When the reaction Ru(acac)* + H* → Ru* + Hacac* on Ru(0001) (Hacac: acetylacetone (enol), acac: acetylacetonate) is calculated with RPBE//rev-vdW-DF2, the E$_a$ relative to separately adsorbed reactants is 2.42 eV.